formula & case & method & remark & I$_{IR}$ per cell (E ⊥ surface) [km/mol] \\
\hline
Ge(100)-(2×1), with one OH and one H on each dimer, and every OH on the same side of the row & band of the skeletal bend at Mo bonded to Cl and three O (the higher in wavenumber of 2 such; one mode per cell) at the reacting site after the step O-H* + MoO2Cl2 → O-MoO2Cl* + HCl, 1.3 nm² cell & rev-vdW-DF2 & not checked against measurements; the product may have lower forms & 1.3 \\
hydroxylated hexagonal La2O3(0001), with 10.0 OH per nm² & band of the O-H stretch of OH bonded to three La (8 modes per cell), 1.2 nm² cell & DFT-PBEsol & not checked against measurements; one of several forms of this termination & 59 \\